First-principles data

crystal, functional, remark, migration barrier of the pair of substitutional P and a vacancy on Ru sites [eV], migration barrier of the P interstitial or interstitialcy [eV]
P diffusion in bulk hcp Ru, RPBE, the same calculation in r2SCAN missed its lab check, 1.18, 0.95